DFT results

GaAlO₃ in R3c, rhombohedral, +1.5% [0001] uniaxial strain
functional: PBEsol
lattice constant a: 4.875 angstrom
unit cell dimension c: 13.40 angstrom
density ρ: 5.226 g/cm3
average nearest-neighbor distance: 1.889 angstrom
shortest Ga nearest-neighbour distance: 1.919 angstrom
longest center-to-vertex distance in the Ga coordination polyhedron: 2.098 angstrom

Ti2Cl3I3 in Amm2
functional: rev-vdW-DF2
remark: doubtful
DOS within ~0.2 eV of EF: 0.550 states/eV per atom
spin polarisation of the electronic states near the Fermi level: 36.14 %

AuAg₃In in R3m, rhombohedral, (0001) plane strained biaxially by -1.5%
functional: r²SCAN
average volume per atom: 18.4 Å^3/atom

MoPt in P-6m2, hexagonal, (0001) plane strained biaxially by -1%
functional: MEAM (force field)
remark: without LO-TO splitting
highest optical phonon frequency at Γ: 338 1/cm

cubic Laves phase CaAl₂
functional: LDA
DOS within ~0.2 eV of EF: 0.464 states/eV per atom

RhAuPb₄ in I422, tetragonal
functional: LDA
average volume per atom: 22.8 Å^3/atom

HfZrS₃Se in P3m1, trigonal
functional: PBE+D3(BJ)
remark: doubtful
static dielectric constant κ: 38.7

TaNb₃P₄ in Pmm2, orthorhombic
functional: MACE-MPA-0 (machine-learned potential)
remark: without LO-TO splitting
highest optical phonon frequency at Γ: 294 1/cm